wurtzite AlN co-doped with Ca (8.33% of cation sites) and Ta (4.17% of cation sites) (fully relaxed, one Al42Ca4Ta2N48 SQS, lowest unconstrained polarization switching pathway found for 48 f.u.) was studied in r2SCAN+rVV10, where its volume per cation site at the transition state equals 22.31 Å³, its ratio of lattice constants c/a at the transition state equals 1.587 and its calculated bandgap (at the transition state) equals 2.5 eV. rock salt Al0.67Sc0.33N with La on 4.17% of the cation sites (stress-free, one quasi-random Al30Sc16La2N48 cell) was studied in r2SCAN+rVV10, where its unit-cell volume per cation site equals 19.69 Å³. Within r2SCAN+rVV10, Gd- and Ta-codoped o-ZrO2 (Pca2₁), Gd at 3.12% and Ta at 3.12% of the cation sublattice (fully relaxed, one Zr30GdTaO64 SQS, lowest unconstrained polarization switching pathway found for 32 f.u.) (remark: 4f levels left out) is found to have a volume per cation site at the transition state of 34.04 Å³ and a calculated bandgap (at the transition state) of 4.4 eV. Within r2SCAN+rVV10, Gd-substituted polar orthorhombic ZrO2 with Gd on 18.8% of cation sites and 4.69% of the O sites vacant to compensate it (fully relaxed, single Zr26Gd6O61 SQS) (remark: the polar phase is strongly distorted; a more distorted form of the stress-free polar phase is lower) is found to have a unit-cell volume per cation site of 34.97 Å³ and a ⟨δ_polar⟩ of the anions from fluorite sites of 0.189 Å.